rev-vdW-DF2 run on SiH3SiH2 on Ni/Si-terminated NiSi(111) with 0.6 iPr-dad nm⁻² preadsorbed, 1.54 nm² cell, iPr-dad: 1,4-diisopropyl-1,4-diazabutadiene finished: total net Bader charge summed over the adsorbate atoms = -0.07 e, Δφ on adsorption = 0.11 eV, highest-frequency harmonic mode of the adsorbate = 2141 cm-1
r2SCAN with HSE06 band edges run on monoclinic HfO2, Be_Hf (remark: the host's gap may be too narrow; the carriers probably lie mostly on the host's atoms) finished: (+2/+1) thermodynamic transition level above the valence band edge = 1.00 eV
r2SCAN on HSE06 geometries run on gallium arsenide (GaAs), Ga_As–H_i pair, charge 0, spin 1/2, about Cs symmetry, nucleus: As with 4 Ga at 2.43 to 2.46 Å, 3.87 Å from the atom with the most spin finished: ⁷⁵As NQCC = 16.0 MHz, local spin population from Voronoi analysis = 0.060 electrons
optB88-vdW on rev-vdW-DF2 geometries run on bare (110)-oriented molybdenum surface, ordered monolayer of the thiol C7H8S (R-SH → RS* + ½ H2, R = benzyl) (remark: this kind of calculation missed its lab check) finished: SAM packing density with the lowest energy per adsorbate (3.58 vs 4.09 vs 4.77) = 3.58 molecules/nm²
r²SCAN run on NbN (P-6m2), added Sn atom, having taken the site of one N, which it pushed off finished: Bader charge on Sn = -0.10 e, local magnetic moment on Sn = 0 Bohr magnetons, relaxation volume = 30.2 Å³, shortest Sn-N interatomic distance = 2.01 Å, shortest Sn-Nb interatomic distance = 2.47 Å
G0W0@ωB97X-D3(BJ)//ωB97X-D3(BJ) run on gaseous CuCp(NCMe), name: (acetonitrile)(cyclopentadienyl)copper (remark: not checked against measurements) finished: ionization energy of occupied level 1, counted from the highest, degenerate levels grouped = 6.8 eV, ionization energy of occupied level 2, counted from the highest, degenerate levels grouped = 8.3 eV, ionization energy of occupied level 3, counted from the highest, degenerate levels grouped = 8.8 eV, ionization energy of occupied level 4, counted from the highest, degenerate levels grouped = 9.3 eV, ionization energy of occupied level 5, counted from the highest, degenerate levels grouped = 12.0 eV, ionization energy of occupied level 6, counted from the highest, degenerate levels grouped = 12.2 eV
RPBE on r2SCAN geometries run on Hf-for-Ru substitution in amorphous Ru70Ta30, mean over sites (remark: not checked against measurements; a learned potential made the glass; only 2 sites gave a value; sites were chosen for an easy hop of the host's atom) finished: vacancy exchange barrier with a neighboring Ru vacancy = 0.22 eV
RPBE ΔSCF on r2SCAN+rVV10 geometries run on bare (111)-oriented iridium surface, C atom (in C5H7O2; bonded to H and 2 C, and to Ir of the surface) of the adsorbed product of the step Cu(acac)2 → Cu(acac)* + acac*, coverage 0.98 per nm² (remark: not checked against measurements; the product may have lower forms) finished: C 1s BE shift from C with 4 bonded H neighbors in CH4 vapor (WF of the adsorbate-free surface added) = -1.29 eV
HSE06 ΔSCF on r2SCAN+rVV10 geometries run on AlN(10-10) with one NH2 on each surface Al atom and one H on each surface N atom, Zn atom (in C2H5Zn; bonded to C, and to 2 N of the surface) of the adsorbed product of the step N-H* + ZnEt2 → N-ZnEt* + C2H6, coverage 1.08 per nm² (remark: not checked against measurements; the product may have lower forms) finished: Zn 2p3/2 binding-energy shift from the gas-phase ZnEt2 reference (Zn bonded to 2 C) = -2.28 eV
optB88-vdW//rev-vdW-DF2 run on the reaction AlH3(N(CH3)3)* → AlH3* + N(CH3)3* on Al/Sc-terminated Al3Sc(111) precovered with 2.5 (MeCp) per nm², 2.03 nm² cell (remark: the same calculation in rev-vdW-DF2 missed its lab check on clean surfaces' barriers; the surface itself rearranges; the layer rearranges into a higher form than its reference, and a lower one may exist; it may split as it lands; may include a further rebuilding of the surface) finished: activation energy from the adsorbed reactant = 0.56 eV
r2SCAN+rVV10 run on low-cristobalite SiO2(101) (single-silanol coverage: 4.9 nm⁻²), band of the O-H stretch of hydrogen-bonded OH bonded to Si (one mode per cell) at the reacting site after the step Hf-O-H* + TiCl4 → Hf-O-TiCl3* + HCl (earlier: HfCl4 binds at O-H and loses Cl as HCl, then H2O replaces the grafted group's Cl with OH, releasing HCl (three times)), 1.6 nm² cell (remark: the product may have lower forms) finished: bond length averaged over the stretching bonds = 0.974 Å, longitudinal interatomic force constant (Cartesian IFC) of the bond = 43.3 eV/Å², H···O hydrogen-bond length = 1.86 Å
rev-vdW-DF2 run on the reaction Si2H6* + Br* → SiH3SiH2* + HBr* on Si-terminated Mo3Si(110) precovered with 7.4 Br per nm², 1.35 nm² cell (remark: this method missed its lab check on clean surfaces' barriers; the layer rearranges into a higher form than its reference, and a lower one may exist; an adsorbed state may be short-lived; the barrier may be too low, as DFT didn't follow the whole path) finished: reverse activation barrier from the separately adsorbed products = 1.08 eV